Q: What does r2SCAN give for F8 Na2 U1 (I4/mmm) (remark: has imaginary modes)?
A: The highest polar longitudinal optical phonon frequency is 551 cm^-1.

Q: What does r2SCAN and r2SCAN+rVV10 give for Al1 Ba1 Ga1 Te4 (P4/nbm)?
A: The highest polar longitudinal optical phonon frequency is 354 cm^-1.

Task: estimate the r2SCAN result for Hf(CN2)2 (Pbcn).
Answer: highest polar longitudinal optical phonon frequency 2301 cm^-1

Q: What does r2SCAN give for Cl1 H2 O2 Sm1 (Pnma)?
A: The highest polar longitudinal optical phonon frequency is 3734 cm^-1.

Task: estimate the r2SCAN+U and HSE06 result for Cr3 O24 P6 Ti4 (P1̄).
Answer: highest polar longitudinal optical phonon frequency 1262 cm^-1

Q: What does r2SCAN and r2SCAN+rVV10 give for O1 S4 Sr5 (I4)?
A: The highest polar longitudinal optical phonon frequency is 335 cm^-1.

Q: What does r2SCAN and r2SCAN+rVV10 give for Ba1 Sb1 (P6̄m2)?
A: The highest polar longitudinal optical phonon frequency is 145 cm^-1.

Task: estimate the r2SCAN result for Ba2 Cu2 S5 Zr1 (C2/m).
Answer: highest polar longitudinal optical phonon frequency 334 cm^-1